Computed values

Al1 Cu1 Ni2 [I4/mmm, #139]; DFT (r2SCAN); ab-plane electron-phonon resistivity at room temperature: 5.796 μΩ·cm; phonon-limited resistivity along the c axis at room temperature: 2.678 μΩ·cm; e-ph coupling constant: 0.131; electronic mean free path at room temperature: 25.06 nm
Na2 S3 Sc2 Te1 [C2, #5]; DFT-PBEsol (remark: without LO-TO splitting); ω_max(Γ): 360 cm^-1
LaScAuSi2 [I-4m2]; PET-MAD-S 1.6 (machine-learned potential); cell volume per atom: 21 Å³/atom
V3Mo3Ge2Si [P-62m]; DFT-PBEsol; incompressibility: 217 GPa